DFT results

Crystal & Case & Functional & Remark & Average N-Si bond length to the surface [angstrom] & Mean fragment charge (Bader) for the largest adsorbed piece of a molecule [e] & μ$_{cell}$(inhibited) − μ$_{cell}$(uninhibited), positive for the positive end outward [e Å] \\
\hline
amorphous SiO2 with 4.1 OH per nm² & inhibitor layer of aniline (bound by aniline + OH* → C6H6N* + H2O), 1.45 nm² cell, 0.7 molecules per nm² & r2SCAN+rVV10 & one patch of a glass that a learned potential made; the slab has a lower form; this layer may not form & 1.71 & -0.77 & 0.16 \\
amorphous Si$_{3}$N$_{4}$ with 4.3×10¹⁴ cm⁻² NH$_{2}$ and 4.3×10¹⁴ cm⁻² NH & inhibitor layer of butylamine (bound by BuNH2 → C4H11N*), 0.9 molecules per nm² in a 1.16 nm² surface cell & r2SCAN+rVV10 & one patch of a glass that a learned potential made; sensitive to the site; the slab has a lower form & 1.91 & 0.02 & 0.20 \\